DFT results

Task: estimate the LAK on r2SCAN geometries result for a Ga atom (bonded to 5 O; 3.99 Å from the defect) at an O vacancy holding two H (charge 0; as two H on metals; the missing O was bonded to 1 In and 2 Ga; nearest metals Ga at 2.0 Å, Ga at 2.0 Å, In at 2.4 Å, Zn at 2.9 Å and Zn at 3.0 Å) in amorphous InGaZnO4 (remark: such values missed their lab check; a learned potential made the glass; the sign means little, as η is near 1).
Answer: ⁷¹Ga quadrupolar coupling constant C_Q 17.0 MHz